Simulation summary

A Ca self-interstitial in ordered Sr0.25Ca0.75Te (Cmmm, No. 65) (in the growth that favours it most) was studied in r²SCAN+rVV10 with HSE06 band edges (remark: further charges may be stable), where its formation energy (charge +2, Fermi level at VBM) equals -0.84 eV, its formation energy (charge +1, Fermi level at VBM) equals 1.30 eV and its formation energy (charge 0, Fermi level at VBM) equals 3.57 eV.
Zn on Ge's site in zinc-blende GeSi (F-43m) (in the growth that favours it most) was studied in r²SCAN with HSE06 band edges (remark: further charges may be stable), where its formation energy (charge 0, Fermi level at VBM) equals 1.94 eV, its formation energy (charge -1, Fermi level at VBM) equals 2.15 eV and its formation energy (charge -2, Fermi level at VBM) equals 2.61 eV.
Si-site B in O2Si (C222_1, No. 20) (in the growth that favours it most) was studied in r²SCAN with HSE06 band edges (remark: further charges may be stable), where its formation energy (charge 0, Fermi level at VBM) equals 1.55 eV and its formation energy (charge -1, Fermi level at VBM) equals 4.66 eV.
Within r²SCAN+rVV10 with HSE06 band edges, S-site As in P2S7 (P2_1/c, No. 14) (site 4e at 0.4 0.74 0.66, in the growth that favours it most) is found to have a formation energy (charge +1, Fermi level at VBM) of 0.79 eV, a formation energy (charge 0, Fermi level at VBM) of 1.55 eV and a formation energy (charge -1, Fermi level at VBM) of 3.46 eV.
Mg-site Li in AsBaCaMgP (Cmc2_1, No. 36) (in the growth that favours it most) was studied in r²SCAN+rVV10 with HSE06 band edges, where its formation energy (charge 0, Fermi level at VBM) equals 0.81 eV and its formation energy (charge -1, Fermi level at VBM) equals 0.83 eV.
Within r²SCAN with HSE06 band edges, Y-site Zr in CuSe2Y (C2/m, No. 12) (in the growth that favours it most) is found to have a formation energy (charge +1, Fermi level at VBM) of -0.08 eV, a formation energy (charge 0, Fermi level at VBM) of 1.20 eV, a formation energy (charge -1, Fermi level at VBM) of 3.11 eV, a formation energy (charge -2, Fermi level at VBM) of 5.21 eV and a formation energy (charge -3, Fermi level at VBM) of 7.71 eV.
Within r²SCAN with HSE06 band edges, N on Te's site in Li8N2Te (I41md) (in the growth that favours it most) is found to have a formation energy (charge +1, Fermi level at VBM) of 2.20 eV, a formation energy (charge 0, Fermi level at VBM) of 2.70 eV and a formation energy (charge -1, Fermi level at VBM) of 3.49 eV.
Within r²SCAN with HSE06 band edges, Sc-site Zr in half-Heusler AuScSn (F-43m, No. 216) (in the growth that favours it most) is found to have a formation energy (charge +1, Fermi level at VBM) of -0.11 eV and a formation energy (charge 0, Fermi level at VBM) of 0.18 eV.